Calculated properties

Compound & Space group & Method & Cell volume per atom [A^3/atom] \\
\hline
Co8Ni2Pt & C2/m & MACE-MPA-0 (machine-learned potential) & 11.5 \\
GaGe2Sb & I-42d & SG4 & 25.7 \\